DFT results

r2SCAN with spin-orbit coupling, by independent particles and with the shift to HSE06's gap, at long wavelengths run on SnMgTl₂Te₄ in I-42m, #121, gap: HSE06, wavelength: 589, thickness: 500 finished: n(0) (IPA, with SOC) = 3.35, independent-particle birefringence in the long-wavelength limit including SOC = 0.074
r2SCAN with spin-orbit coupling, by independent particles and with the shift to HSE06's gap, at long wavelengths run on SnTl₂TeSe₄ in I4/mcm, #140, gap: HSE06, wavelength: 589, thickness: 500 finished: n(0) (IPA, with SOC) = 3.57, independent-particle birefringence in the long-wavelength limit including SOC = 0.539
r2SCAN with spin-orbit coupling, by independent particles and with the shift to HSE06's gap, at long wavelengths run on lanthanum copper oxytelluride (LaCuOTe) in P4/nmm, #129, gap: HSE06, wavelength: 589, thickness: 500 finished: n(0) (IPA, with SOC) = 2.74, independent-particle birefringence in the long-wavelength limit including SOC = 0.080
r2SCAN with spin-orbit coupling, by independent particles and with the shift to HSE06's gap, at long wavelengths run on AuBiO₂ in P2₁/m, #11, gap: HSE06, wavelength: 633, thickness: 500 finished: n(0) (IPA, with SOC) = 2.64, independent-particle birefringence in the long-wavelength limit including SOC = 0.226